BaHfS3 (Pnma), (120) surface by r²SCAN+rVV10 -> surface formation energy 0.8 J/m2
cubic CaGa2O4 (Fd-3m) by DFT-HSE06 -> calculated smallest valence-to-conduction band separation at the same k-point 4.60 eV, D_calc 4.94 g/cc, energy relative to competing phases 102 meV atom⁻¹